[DFT-PBEsol] CuZn5O6 (space group P3m1), [11-20]–[0001] shear strain: +1.5%: magnetic moment = 0.03 μB/atom
[DFT-PBEsol] ZrVN2 (space group P4/mmm), same cell size and shape as ZrNbN2 (remark: doubtful): magnetic moment = 0.37 μB/atom
[DFT-HSE06] PbFCl-type samarium oxychloride, +1.6% biaxial strain in (110), no Poisson relaxation: magnetic moment = 1.67 μB/atom
[DFT-PBE] copper gallium oxide (CuGaO2) (space group P3m1): magnetic moment = 0.05 μB/atom